Computed values

| Formula | Space group | Method | Result |
|---|---|---|---|
| Cl$_5$InKLi | C2/c, No. 15 | r²SCAN+rVV10 | ⟨V$_{Bader}$⟩(K) 21.9 Å^3; ⟨V$_{Bader}$⟩(Li) 3.7 Å^3; ⟨V$_{Bader}$⟩(In) 13.6 Å^3; ⟨V$_{Bader}$⟩(Cl) 33.8 Å^3 |
| Co$_2$La$_2$Zn$_3$ | C2/m, No. 12 | r2SCAN meta-GGA | ⟨V$_{Bader}$⟩(La) 22.6 Å^3; ⟨V$_{Bader}$⟩(Co) 17.5 Å^3; ⟨V$_{Bader}$⟩(Zn) 18.0 Å^3 |
| orthorhombic tungsten diphosphide | - | r2SCAN meta-GGA | ⟨V$_{Bader}$⟩(W) 13.6 Å^3; ⟨V$_{Bader}$⟩(P) 15.4 Å^3 |
| O$_3$RhY | Cmcm, No. 63 | r2SCAN meta-GGA | ⟨V$_{Bader}$⟩(Y) 11.4 Å^3; ⟨V$_{Bader}$⟩(Rh) 11.8 Å^3; ⟨V$_{Bader}$⟩(O) 10.8 Å^3 |